Computed values

hydrogen interstitial in melt-quenched amorphous InGaZnO4 (3 K/ps) (mean over O[2In+1Zn] environments) was studied in r²SCAN (remark: a learned potential made the glass; not checked against measurements), where its energy relative to the average O site (charge +1) equals -0.33 eV.